## TiPb2O4 (P4_2/mbc)
r2SCAN results
volume: 16.3 Å³ per atom

## Pd3Nb (10-10) surface (P6_3/mmc)
r2SCAN results
surface energy: 1.80 J/m²

## AuCa3 (Pnma)
r2SCAN results
formation energy: -0.50 eV per atom

## KCa4Y3ZrSb3Se4Cl (P4/nmm)
LDA results
bulk modulus: 57 GPa